1. SrMgP2O7 (P21/c): HSE06 calculated band gap 7.36 eV
2. LuInO3 (Ibca): HSE06 calculated band gap 3.60 eV
3. MgBe7Sn8Sb16 (I-4): HSEsol calculated band gap 0.59 eV
4. La2NiIr2 (Immm): r2SCAN calculated band gap 0.00 eV
5. Li3Pd3Be2 (P-62m): r2SCAN calculated band gap 0.00 eV
6. hexagonal antiperovskite Ba3SbN (P63/mmc): HSE06 calculated band gap 1.48 eV
7. Sr7Mg16HgO24 (Fmm2): PBE0 calculated band gap 3.90 eV
8. Mg4NiIn8Sn3As16 (I-4m2): HSE06 calculated band gap 0.00 eV